- CaPr2Cu4P4 in C2/m: r2SCAN meta-GGA width of the hyperbolic range of photon energy 0.00 eV, chroma C* 6, lightness L* 71, redness a* 4, yellowness b* 5, share of sunlight that a flat surface absorbs 57 %
- MnIr2 in Cm: r2SCAN meta-GGA width of the hyperbolic range of photon energy 0.00 eV, chroma C* 2, lightness L* 84, redness a* 0.00, yellowness b* 2, least plasma energy over polarisations 2.05 eV